Task: estimate the r²SCAN on HSE06 geometries result for Y_{Si} in β-Si₃N₄ (charge +1, spin 1, about Cs symmetry, nucleus: N with 3 Si at 1.73 to 1.75 Å, 2.59 Å from the atom with the most spin).
Answer: e²Qq/h (¹⁴N) -1.68 MHz and atomic spin population (Voronoi partitioning) 0.117 electrons

Q: What does r²SCAN on HSE06 geometries give for Si on N's site in wurtzite AlN (space group P63mc) (charge +1, spin 1, about Cs symmetry, nucleus: N with 4 Al at 1.87 to 1.91 Å, 3.14 Å from the atom with the most spin, mean of 2 alike)?
A: The e²Qq/h (¹⁴N) is 0.26 MHz and the atomic spin population (Voronoi partitioning) is 0.078 electrons.

Q: What does r²SCAN on HSE06 geometries give for N on Ga's site in wurtzite GaN (space group P63mc) (charge +3, spin 1/2, about Cs symmetry, nucleus: N with 4 Ga at 1.93 to 1.96 Å, 2.98 Å from the atom with the most spin, mean of 2 alike)?
A: The e²Qq/h (¹⁴N) is 0.21 MHz and the atomic spin population (Voronoi partitioning) is 0.048 electrons.